Relaxed structures from a DFT study of these cases:
- C on Ga's site with added H near the interface of SiO2 on the polar faces of GaN
- C on Ga's site near the interface of SiO2 on the polar faces of GaN

They can include metastable forms and reference structures, such as a clean host or a free molecule. Learned potentials proposed many of the starting structures, and made any amorphous part.

A periodic cell (CGa78H6N75O73Si33, charge +2, net moment 1 μB), relaxed in r2SCAN:
266
Lattice="11.4786 0 0 -0.4415 11.4701 0 0.483 -0.349 25.1699" pbc="T T T"
N 2.306 8.857 0.439
N 8.462 7.209 0.516
N 4.599 11.123 0.606
N 9.383 4.192 0.711
N 6.252 4.888 0.747
N 3.219 5.744 0.721
N 0.118 6.492 0.725
N 5.413 8.019 0.689
N 10.714 9.569 0.844
N 1.894 0.467 0.855
N 10.317 1.193 0.916
N 7.202 1.931 0.902
N 1.007 3.476 0.851
N 7.727 10.362 0.857
N 4.11 2.729 0.965
Ga 4.074 9.358 1.199
Ga 3.724 0.888 1.34
Ga 8.016 5.442 1.259
Ga 1.879 7.076 1.257
Ga 10.252 7.742 1.254
Ga 7.203 8.555 1.312
Ga 1.037 10.095 1.315
Ga 6.762 0.119 1.378
Ga 8.982 2.44 1.43
Ga 2.762 4.002 1.422
Ga 11.124 4.75 1.357
Ga 4.997 6.207 1.354
Ga 0.568 1.71 1.494
Ga 5.881 3.191 1.51
Ga 9.459 10.897 1.497
N 4.096 9.326 3.222
N 3.686 0.892 3.341
N 11.151 4.736 3.328
N 8.064 5.511 3.265
N 4.982 6.254 3.306
N 1.896 7.063 3.261
N 10.246 7.785 3.265
N 7.191 8.545 3.282
N 1.033 10.072 3.297
N 6.759 0.127 3.357
N 0.588 1.682 3.425
N 8.958 2.45 3.395
N 5.869 3.193 3.433
N 2.764 3.977 3.365
N 9.424 10.85 3.435
Ga 6.32 4.997 3.948
Ga 3.205 5.771 3.917
Ga 0.118 6.534 3.9
Ga 8.5 7.275 3.94
Ga 5.413 8.048 3.873
Ga 2.365 8.824 3.934
Ga 10.753 9.546 3.945
Ga 4.552 11.083 3.95
Ga 1.917 0.382 3.955
Ga 10.293 1.181 4.015
Ga 7.198 1.912 3.994
Ga 4.085 2.685 3.985
Ga 0.999 3.48 3.987
Ga 9.379 4.255 3.955
Ga 7.641 10.32 3.962
N 1.905 0.38 5.925
N 7.187 1.932 5.943
N 0.992 3.466 5.931
N 9.372 4.269 5.922
N 6.312 4.997 5.906
N 3.209 5.755 5.875
N 0.122 6.541 5.896
N 8.479 7.306 5.947
N 5.425 8.022 5.864
N 2.4 8.835 5.944
N 10.771 9.561 5.917
N 7.641 10.32 5.95
N 4.567 11.081 5.949
N 10.292 1.171 5.976
N 4.082 2.692 5.955
Ga 6.778 0.155 6.546
Ga 3.661 0.89 6.535
Ga 8.953 2.471 6.523
Ga 5.862 3.221 6.534
Ga 2.746 3.988 6.537
Ga 11.151 4.743 6.524
Ga 4.973 6.251 6.485
Ga 1.909 7.039 6.492
Ga 10.26 7.806 6.539
Ga 9.435 10.825 6.525
Ga 0.605 1.673 6.553
Ga 8.044 5.518 6.581
Ga 7.131 8.561 6.55
Ga 4.186 9.293 6.562
Ga 1.044 10.082 6.576
N 4.911 6.033 8.423
N 1.933 7.047 8.439
N 6.812 0.195 8.514
N 3.664 0.877 8.5
N 0.633 1.659 8.524
N 8.949 2.486 8.461
N 5.847 3.236 8.5
N 2.706 3.988 8.495
N 11.146 4.734 8.483
N 10.196 7.824 8.511
N 9.47 10.81 8.491
N 8.008 5.54 8.569
N 6.912 8.619 8.613
N 4.489 9.22 8.644
N 1.096 10.065 8.575
Ga 10.293 1.196 9.01
Ga 0.13 6.542 9.005
Ga 7.202 1.999 9.122
Ga 4.054 2.724 9.053
Ga 9.379 4.251 9.131
Ga 4.621 11.227 9.137
Ga 1.931 0.393 9.243
Ga 0.964 3.455 9.184
Ga 3.171 5.747 9.178
Ga 8.44 7.301 9.222
Ga 2.385 8.743 9.174
Ga 10.781 9.543 9.22
Ga 7.721 10.457 9.176
Ga 6.276 4.979 9.257
C 5.668 8.684 9.294
N 5.636 8.454 10.621
N 10.259 1.217 10.886
N 3.991 2.764 10.938
N 0.234 6.545 10.871
N 7.152 1.985 11.067
N 9.352 4.237 11.072
N 3.203 5.764 11.101
N 2.405 8.794 11.112
N 7.797 10.446 11.103
N 4.561 11.218 11.101
N 0.89 3.441 11.228
N 8.504 7.29 11.173
N 1.946 0.415 11.302
N 6.212 4.95 11.28
Ga 4.133 9.411 11.337
N 10.811 9.498 11.256
Ga 11.101 4.867 11.617
Ga 6.835 0.206 11.714
Ga 0.445 1.581 11.737
Ga 8.947 2.439 11.671
Ga 5.729 3.072 11.735
Ga 10.357 7.611 11.692
Ga 9.588 10.948 11.687
Ga 3.749 1.067 11.778
Ga 2.687 3.954 11.784
Ga 8.02 5.471 11.796
Ga 1.888 7.005 11.819
Ga 7.327 8.691 11.77
Ga 1.107 10.052 11.947
Ga 4.792 5.907 12.118
O 10.599 6.081 13.049
O 11.001 0.361 13.182
O 4.867 2.046 13.205
H 2.857 4.006 13.302
H 1.691 6.921 13.324
O 6.631 -0.086 13.443
O 8.919 1.95 13.413
O 8.165 5.319 13.572
O 7.187 8.932 13.561
O 1.449 9.746 13.675
O 4.806 6.459 13.801
Si 9.817 0.903 14.247
Si 9.594 5.581 14.256
Si 7.022 10.357 14.357
O 8.514 11.032 14.628
Si 4.946 2.425 14.825
O 6.027 3.657 14.858
O 10.15 4.22 14.893
O 3.125 8.075 14.937
O 3.544 10.645 14.941
Si 2.371 9.51 14.968
Si 3.902 6.688 15.168
O 3.483 2.896 15.317
O 2.83 5.46 15.277
O 9.625 6.811 15.297
O 10.541 1.66 15.471
O 5.43 1.2 15.74
O 0.968 3.484 15.654
O 6.09 10.241 15.682
Si 10.876 3.194 15.917
Si 2.474 4.01 15.93
O 7.358 5.844 16.025
Si 4.726 11.08 15.98
Si 6.76 4.319 16.163
O 1.524 9.609 16.317
Si 8.509 6.94 16.455
O 4.771 6.785 16.553
O 8.177 8.521 16.634
O 7.888 3.291 16.676
O 10.485 9.872 16.843
O 5.601 4.44 17.292
O 10.33 3.374 17.441
O 2.603 4.133 17.504
Si 0.472 9.602 17.522
Si 9.008 9.648 17.483
O 4.219 10.796 17.48
O 8.087 10.968 17.651
Si 5.255 5.924 17.878
O 9.103 6.472 17.879
Si 8.802 3.2 18.029
O 0.514 8.165 18.289
O 0.879 10.799 18.55
O 6.59 6.423 18.689
O 8.573 1.81 18.791
Si 2.721 4.864 18.928
O 4.043 5.812 18.927
Si 4.862 -0.18 19.019
Si 7.994 0.314 18.969
O 9.363 9.196 19.003
O 6.402 0.286 19.117
O 8.33 4.352 19.073
Si 8.123 5.962 19.073
O 1.434 5.801 19.202
O 3.963 1.147 19.275
Si 0.976 7.305 19.59
O 2.881 3.644 19.949
O 4.023 10.04 19.997
Si 1.174 -0.143 20.085
O 2.258 8.046 20.235
O 1.623 1.397 20.305
Si 3.105 2.088 20.293
O 8.128 11.08 20.316
Si 9.407 10.1 20.36
O 8.589 6.6 20.47
O 10.678 11.084 20.514
O 11.216 7.154 20.645
Si 2.866 9.373 20.934
O 1.68 10.465 21.065
Si 9.756 7.364 21.297
O 9.43 8.944 21.475
O 3.951 2.19 21.666
O 5.357 0.041 22.317
O 3.249 8.929 22.461
Si 4.834 1.476 22.795
O 9.67 6.754 22.825
O 5.734 8.961 23.41
O 4.923 4.468 23.514
O 1.121 7.648 23.514
O 6.05 2.234 23.572
O 9.771 2.22 23.639
O 8.372 4.422 23.644
O 11.071 4.582 23.552
O 2.326 5.039 23.566
O 1.126 1.194 23.744
O 6.976 6.557 23.655
O 7.8 -0.246 23.816
O 4.277 6.912 23.804
Si 2.293 8.701 23.767
O 9.927 10.64 23.84
Ga 5.613 10.705 23.758
Ga 0.762 5.9 23.918
Si 8.533 7.042 23.938
O 8.317 8.629 23.851
O 1.642 10.197 23.882
O 3.711 1.024 23.951
Si 9.796 3.764 24.049
Ga 6.611 4 23.951
Ga 10.861 0.887 24.098
Si 3.777 5.383 24.085
Si 5.74 7.558 24.08
Si 8.455 10.165 24.248
Si 2.319 0.277 24.256
H 7.661 1.547 25.044
H 1.495 3.073 24.996
H 11.142 9.342 24.996
H 4.674 2.399 25.119

A periodic cell (CGa78H6N75O73Si33, charge +2, net moment 1 μB), relaxed in r2SCAN:
266
Lattice="11.4786 0 0 -0.4415 11.4701 0 0.483 -0.349 25.1699" pbc="T T T"
N 2.296 8.852 0.446
N 8.453 7.202 0.511
N 4.583 11.121 0.608
N 9.372 4.186 0.714
N 3.215 5.738 0.727
N 0.114 6.485 0.722
N 5.403 8.016 0.693
N 6.239 4.885 0.757
N 10.704 9.567 0.83
N 1.884 0.467 0.859
N 10.307 1.196 0.914
N 7.185 1.933 0.915
N 1.006 3.474 0.86
N 7.712 10.364 0.855
N 4.104 2.725 0.988
Ga 10.247 7.738 1.238
Ga 4.064 9.355 1.203
Ga 8.003 5.435 1.261
Ga 1.874 7.067 1.26
Ga 7.196 8.554 1.305
Ga 1.025 10.094 1.312
Ga 6.744 0.118 1.38
Ga 3.713 0.884 1.352
Ga 8.968 2.434 1.436
Ga 2.757 4.001 1.44
Ga 11.115 4.743 1.355
Ga 4.99 6.207 1.365
Ga 0.557 1.707 1.497
Ga 5.872 3.195 1.538
Ga 9.451 10.896 1.483
N 10.248 7.775 3.242
N 4.084 9.315 3.226
N 11.135 4.719 3.326
N 8.042 5.492 3.27
N 4.976 6.258 3.321
N 1.892 7.042 3.265
N 7.192 8.541 3.273
N 1.021 10.065 3.291
N 6.736 0.123 3.36
N 3.678 0.882 3.354
N 0.58 1.675 3.429
N 8.939 2.434 3.403
N 2.762 3.976 3.388
N 9.42 10.847 3.418
N 5.858 3.2 3.466
Ga 3.211 5.769 3.946
Ga 0.108 6.517 3.888
Ga 8.506 7.258 3.91
Ga 5.416 8.053 3.877
Ga 2.345 8.81 3.925
Ga 10.739 9.537 3.933
Ga 7.636 10.325 3.941
Ga 1.906 0.372 3.96
Ga 10.284 1.171 4.016
Ga 7.179 1.902 4.012
Ga 4.075 2.671 4.005
Ga 0.989 3.472 3.99
Ga 9.361 4.238 3.956
Ga 6.3 5.007 3.989
Ga 4.536 11.064 3.966
N 1.895 0.364 5.93
N 0.991 3.455 5.935
N 9.347 4.24 5.923
N 3.233 5.757 5.923
N 0.11 6.505 5.878
N 8.509 7.266 5.886
N 5.452 8.051 5.869
N 2.359 8.803 5.923
N 10.75 9.547 5.905
N 7.644 10.339 5.911
N 10.284 1.164 5.979
N 7.152 1.915 5.966
N 4.07 2.665 5.974
N 6.269 5.027 5.977
N 4.542 11.034 5.98
Ga 8.927 2.444 6.53
Ga 2.747 3.972 6.54
Ga 11.13 4.713 6.517
Ga 1.878 7.012 6.486
Ga 10.266 7.782 6.519
Ga 7.206 8.555 6.491
Ga 9.423 10.819 6.528
Ga 6.755 0.12 6.558
Ga 3.651 0.857 6.56
Ga 0.597 1.66 6.556
Ga 5.839 3.223 6.558
Ga 8.042 5.512 6.582
Ga 4.967 6.33 6.558
Ga 4.131 9.235 6.567
Ga 1.017 10.066 6.562
N 1.878 6.99 8.425
N 7.425 8.635 8.432
N 6.761 0.127 8.537
N 3.675 0.802 8.529
N 0.625 1.64 8.526
N 8.9 2.439 8.469
N 5.813 3.288 8.521
N 2.723 3.969 8.493
N 11.111 4.676 8.474
N 10.253 7.784 8.493
N 9.458 10.811 8.498
N 7.995 5.517 8.567
N 4.938 6.571 8.635
N 1.034 10.058 8.559
N 4.25 8.962 8.658
Ga 10.276 1.18 9.009
Ga 0.11 6.473 8.994
Ga 7.141 1.97 9.134
Ga 4.05 2.676 9.07
Ga 9.341 4.202 9.13
Ga 1.915 0.366 9.248
Ga 0.957 3.43 9.185
Ga 3.103 5.718 9.192
Ga 8.513 7.259 9.205
Ga 2.241 8.704 9.169
Ga 10.743 9.525 9.21
Ga 7.698 10.388 9.175
Ga 4.597 11.062 9.162
Ga 6.242 5.048 9.27
C 4.858 7.816 9.307
N 5.145 7.883 10.631
N 10.233 1.19 10.887
N 3.972 2.71 10.95
N 0.211 6.483 10.857
N 7.109 1.942 11.082
N 9.325 4.198 11.072
N 3.153 5.694 11.093
N 2.306 8.757 11.104
N 7.753 10.383 11.127
N 4.545 11.103 11.134
N 0.874 3.406 11.212
N 8.502 7.25 11.183
N 1.926 0.381 11.299
N 6.192 4.938 11.252
N 10.77 9.464 11.267
Ga 4.065 9.313 11.351
Ga 11.08 4.813 11.613
Ga 6.798 0.162 11.738
Ga 0.434 1.561 11.728
Ga 8.911 2.404 11.671
Ga 5.696 3.087 11.74
Ga 10.381 7.56 11.699
Ga 9.577 10.939 11.688
Ga 3.74 1.014 11.786
Ga 2.684 3.927 11.803
Ga 7.99 5.423 11.792
Ga 1.858 6.952 11.817
Ga 4.848 6.197 11.857
Ga 7.584 8.693 11.97
Ga 1.071 10.026 11.958
O 10.599 6.054 13.04
O 10.986 0.343 13.183
O 4.88 2.017 13.212
H 2.74 3.857 13.32
H 1.646 6.906 13.322
O 8.926 1.956 13.424
O 6.664 -0.152 13.469
O 8.155 5.334 13.568
O 4.79 6.615 13.624
O 7.346 8.92 13.716
O 1.461 9.788 13.686
Si 9.839 0.928 14.264
Si 9.584 5.592 14.253
Si 7.071 10.377 14.449
O 8.534 11.088 14.722
Si 4.964 2.422 14.826
O 6.05 3.653 14.847
O 10.131 4.24 14.911
O 3.11 8.085 14.931
Si 3.96 6.721 15.046
Si 2.383 9.527 14.974
O 3.569 10.65 14.957
O 2.928 5.456 15.17
O 3.506 2.888 15.336
O 9.636 6.848 15.264
O 10.605 1.695 15.452
O 0.989 3.556 15.615
O 5.459 1.204 15.748
O 6.108 10.248 15.742
Si 10.91 3.232 15.911
Si 2.512 4.052 15.88
O 7.413 5.834 16.019
Si 4.736 11.091 16.006
Si 6.79 4.316 16.15
O 1.546 9.636 16.329
O 4.845 6.791 16.434
Si 8.54 6.96 16.447
O 8.206 8.54 16.647
O 7.907 3.279 16.672
O 10.511 9.894 16.852
O 5.626 4.459 17.27
O 10.357 3.387 17.437
O 2.602 4.224 17.453
Si 0.496 9.623 17.534
Si 9.038 9.666 17.498
O 4.223 10.816 17.503
O 8.117 10.986 17.669
Si 5.288 5.967 17.799
O 9.148 6.492 17.865
Si 8.827 3.215 18.023
O 0.533 8.182 18.293
O 6.62 6.462 18.627
O 0.9 10.817 18.566
O 8.6 1.833 18.803
O 4.066 5.891 18.844
Si 2.762 4.918 18.889
Si 4.889 -0.167 19.039
Si 8.024 0.334 18.984
Si 8.143 5.99 19.044
O 9.401 9.222 19.018
O 6.432 0.293 19.129
O 8.347 4.379 19.05
O 1.473 5.83 19.227
O 3.999 1.165 19.294
Si 0.989 7.329 19.601
O 2.963 3.681 19.888
O 4.052 10.052 20.015
Si 1.203 -0.1 20.093
O 1.644 1.45 20.28
Si 3.135 2.129 20.28
O 2.25 8.094 20.256
O 8.163 11.106 20.331
O 8.589 6.633 20.446
Si 9.442 10.125 20.376
O 10.712 11.111 20.537
O 11.22 7.162 20.644
Si 2.882 9.41 20.953
O 1.725 10.533 21.082
Si 9.757 7.379 21.291
O 9.452 8.962 21.486
O 3.947 2.226 21.676
O 5.338 0.056 22.321
O 3.252 8.948 22.477
Si 4.818 1.492 22.803
O 9.654 6.753 22.812
O 5.727 8.964 23.418
O 4.92 4.474 23.512
O 1.124 7.644 23.511
O 6.037 2.236 23.59
O 9.757 2.224 23.635
O 11.059 4.585 23.556
O 2.322 5.03 23.571
O 1.113 1.192 23.746
O 8.361 4.43 23.654
O 6.963 6.558 23.654
O 7.781 -0.245 23.814
O 4.263 6.913 23.81
Si 2.289 8.702 23.774
O 9.908 10.646 23.84
Ga 5.594 10.709 23.757
Ga 0.76 5.896 23.917
Si 8.522 7.037 23.931
O 8.312 8.627 23.851
O 1.63 10.195 23.892
O 3.693 1.036 23.956
Ga 6.601 4.001 23.963
Ga 10.847 0.892 24.096
Si 9.786 3.766 24.052
Si 3.771 5.38 24.09
Si 5.728 7.557 24.083
Si 8.438 10.166 24.245
Si 2.307 0.278 24.259
H 1.503 3.071 25.005
H 11.136 9.342 24.982
H 7.633 1.557 25.058
H 4.675 2.397 25.141

A periodic cell (CGa78H6N75O73Si33, charge +3), relaxed in r2SCAN:
266
Lattice="11.4786 0 0 -0.4415 11.4701 0 0.483 -0.349 25.1699" pbc="T T T"
N 2.307 8.861 0.431
N 8.462 7.217 0.515
N 4.6 11.128 0.61
N 9.383 4.199 0.709
N 6.255 4.899 0.741
N 3.222 5.747 0.716
N 0.118 6.496 0.716
N 5.413 8.025 0.682
N 10.714 9.573 0.843
N 1.896 0.471 0.852
N 10.318 1.197 0.915
N 7.202 1.937 0.901
N 1.009 3.481 0.851
N 7.726 10.369 0.857
N 4.109 2.731 0.955
Ga 4.072 9.359 1.205
Ga 8.021 5.453 1.267
Ga 1.877 7.081 1.256
Ga 10.252 7.746 1.256
Ga 7.203 8.56 1.315
Ga 1.036 10.098 1.319
Ga 6.764 0.125 1.39
Ga 3.722 0.892 1.351
Ga 8.984 2.448 1.432
Ga 2.761 4.008 1.426
Ga 11.126 4.757 1.358
Ga 4.997 6.218 1.357
Ga 0.569 1.715 1.494
Ga 5.879 3.2 1.507
Ga 9.459 10.899 1.5
N 4.098 9.327 3.22
N 3.688 0.894 3.341
N 11.153 4.737 3.326
N 8.065 5.513 3.266
N 4.986 6.256 3.3
N 1.899 7.063 3.255
N 10.249 7.786 3.262
N 7.193 8.547 3.28
N 1.036 10.073 3.294
N 6.76 0.13 3.359
N 0.59 1.684 3.424
N 8.961 2.452 3.393
N 5.872 3.198 3.428
N 2.769 3.979 3.366
N 9.425 10.852 3.434
Ga 3.212 5.777 3.925
Ga 0.122 6.536 3.905
Ga 8.504 7.278 3.948
Ga 5.418 8.048 3.886
Ga 2.368 8.824 3.941
Ga 1.918 0.382 3.963
Ga 10.296 1.18 4.022
Ga 7.2 1.914 3.999
Ga 4.09 2.686 3.995
Ga 1.001 3.483 3.991
Ga 9.382 4.256 3.961
Ga 6.32 5.003 3.961
Ga 10.756 9.546 3.95
Ga 7.643 10.318 3.971
Ga 4.554 11.081 3.96
N 1.908 0.379 5.926
N 7.191 1.932 5.941
N 0.998 3.465 5.932
N 9.377 4.267 5.92
N 6.317 4.997 5.91
N 3.215 5.755 5.875
N 0.124 6.54 5.893
N 8.482 7.306 5.944
N 5.425 8.017 5.861
N 2.403 8.833 5.94
N 10.775 9.561 5.915
N 7.642 10.317 5.949
N 4.57 11.076 5.949
N 10.295 1.17 5.976
N 4.087 2.691 5.955
Ga 3.664 0.888 6.544
Ga 8.957 2.471 6.533
Ga 5.866 3.224 6.549
Ga 2.753 3.992 6.547
Ga 11.155 4.744 6.531
Ga 4.973 6.251 6.546
Ga 1.911 7.037 6.497
Ga 10.262 7.806 6.545
Ga 9.436 10.823 6.535
Ga 6.78 0.153 6.556
Ga 0.608 1.673 6.564
Ga 8.048 5.519 6.592
Ga 7.127 8.556 6.562
Ga 4.189 9.286 6.575
Ga 1.047 10.08 6.584
N 4.928 6.079 8.44
N 1.939 7.038 8.439
N 6.818 0.192 8.515
N 3.669 0.873 8.502
N 0.636 1.652 8.527
N 8.955 2.48 8.463
N 5.857 3.222 8.499
N 2.702 3.976 8.498
N 11.149 4.728 8.486
N 10.202 7.817 8.51
N 9.474 10.805 8.492
N 8.012 5.531 8.567
N 6.916 8.619 8.611
N 4.487 9.223 8.642
N 1.103 10.058 8.575
Ga 10.297 1.189 9.019
Ga 0.139 6.536 9.007
Ga 7.209 1.995 9.132
Ga 4.062 2.721 9.054
Ga 9.379 4.248 9.138
Ga 4.627 11.221 9.143
Ga 0.966 3.45 9.195
Ga 6.249 5.003 9.239
Ga 3.221 5.749 9.156
Ga 8.44 7.293 9.223
Ga 2.404 8.736 9.17
Ga 10.786 9.536 9.225
Ga 7.723 10.448 9.183
Ga 1.936 0.387 9.252
C 5.667 8.671 9.292
N 5.641 8.458 10.619
N 10.263 1.211 10.891
N 3.996 2.758 10.938
N 0.24 6.54 10.874
N 7.158 1.98 11.071
N 9.358 4.232 11.076
N 3.209 5.752 11.097
N 2.413 8.789 11.108
N 7.801 10.442 11.106
N 4.565 11.215 11.103
N 0.893 3.434 11.235
N 8.507 7.284 11.17
N 1.951 0.41 11.304
N 6.215 4.944 11.274
Ga 4.14 9.408 11.344
N 10.815 9.492 11.255
Ga 11.104 4.862 11.627
Ga 6.84 0.202 11.721
Ga 0.446 1.572 11.749
Ga 8.952 2.435 11.68
Ga 5.735 3.071 11.735
Ga 10.358 7.606 11.697
Ga 9.591 10.943 11.694
Ga 3.756 1.063 11.786
Ga 2.693 3.949 11.775
Ga 8.019 5.465 11.793
Ga 1.897 7.001 11.8
Ga 7.329 8.686 11.77
Ga 1.109 10.045 11.944
Ga 4.801 5.904 12.113
O 10.607 6.083 13.052
O 11.002 0.353 13.187
O 4.87 2.04 13.203
H 2.867 4.001 13.298
H 1.717 6.901 13.313
O 6.628 -0.098 13.446
O 8.917 1.939 13.416
O 8.17 5.318 13.569
O 7.19 8.922 13.56
O 1.443 9.725 13.67
O 4.808 6.467 13.793
Si 9.815 0.894 14.253
Si 9.597 5.579 14.257
Si 7.022 10.345 14.36
O 8.513 11.023 14.631
Si 4.949 2.417 14.825
O 6.028 3.649 14.86
O 10.154 4.215 14.888
O 3.113 8.063 14.942
O 3.538 10.634 14.937
Si 2.363 9.5 14.966
Si 3.904 6.681 15.16
O 3.484 2.887 15.314
O 2.833 5.447 15.254
O 9.626 6.807 15.3
O 10.539 1.653 15.475
O 0.969 3.473 15.649
O 5.427 1.188 15.738
O 6.085 10.226 15.68
Si 10.876 3.188 15.915
Si 2.473 4.002 15.92
O 7.358 5.836 16.028
Si 4.722 11.068 15.973
Si 6.762 4.311 16.166
O 1.511 9.61 16.312
O 4.767 6.771 16.548
Si 8.507 6.936 16.456
O 8.167 8.515 16.631
O 7.891 3.284 16.678
O 10.469 9.874 16.843
O 5.603 4.431 17.296
O 10.334 3.373 17.44
O 2.6 4.148 17.494
Si 0.457 9.604 17.514
Si 8.991 9.645 17.48
O 4.215 10.786 17.477
O 8.066 10.962 17.652
Si 5.259 5.917 17.875
O 9.103 6.474 17.882
Si 8.807 3.197 18.029
O 0.506 8.171 18.289
O 0.864 10.798 18.546
O 6.59 6.418 18.693
O 8.579 1.807 18.795
Si 2.717 4.877 18.918
O 4.045 5.814 18.926
Si 4.851 -0.164 19.003
Si 7.981 0.318 18.965
O 9.348 9.194 19.002
O 6.387 0.311 19.115
O 8.336 4.349 19.075
Si 8.124 5.958 19.073
O 3.941 1.16 19.244
O 1.435 5.815 19.203
Si 0.972 7.316 19.588
O 2.866 3.653 19.941
O 4.012 10.08 20.017
Si 1.147 -0.139 20.074
O 2.253 8.062 20.239
O 1.593 1.405 20.282
Si 3.072 2.092 20.255
O 8.104 11.075 20.316
Si 9.386 10.1 20.355
O 8.59 6.592 20.475
O 10.655 11.088 20.512
O 11.218 7.167 20.652
Si 2.848 9.395 20.929
O 1.659 10.482 21.068
Si 9.753 7.37 21.292
O 9.414 8.947 21.477
O 3.909 2.165 21.644
O 5.444 0.087 22.314
O 3.243 8.969 22.467
Si 4.804 1.488 22.77
O 9.678 6.768 22.831
O 5.713 8.968 23.405
O 6.002 2.285 23.544
O 4.926 4.468 23.501
O 11.08 4.571 23.547
O 1.132 7.64 23.499
O 8.386 4.43 23.624
O 2.325 5.027 23.566
O 1.129 1.208 23.75
O 9.76 2.218 23.651
O 6.978 6.552 23.656
O 7.792 -0.235 23.823
O 4.29 6.898 23.783
Si 2.281 8.711 23.764
O 9.922 10.644 23.84
Ga 5.607 10.703 23.789
O 3.72 0.971 23.922
Ga 0.76 5.899 23.907
Si 8.538 7.052 23.936
O 8.29 8.636 23.851
O 1.601 10.193 23.889
Si 9.802 3.765 24.047
Ga 6.631 4.07 23.95
Ga 10.862 0.889 24.089
Si 3.769 5.383 24.087
Si 5.742 7.562 24.075
Si 8.451 10.171 24.248
Si 2.307 0.269 24.255
H 7.677 1.547 25.044
H 1.494 3.081 24.996
H 11.143 9.347 24.995
H 4.667 2.404 25.109
